Calculated properties

BeMgCd2Te3Se (Cm) by HSE06 => theoretical band-gap energy 2.12 eV
Cu2InAlO4 (P2/m) by DD-PBE0 => theoretical band-gap energy 2.78 eV
Cs2CaMgAs2 (P-4m2) by vdW-DF3-opt1 => frequency of the lowest Γ-point optical mode (negative values denote imaginary frequencies) 54.14 cm⁻¹
Ta₂VIr₃Rh₃Zn₃ (Imm2) by r2SCAN => theoretical band-gap energy 0.00 eV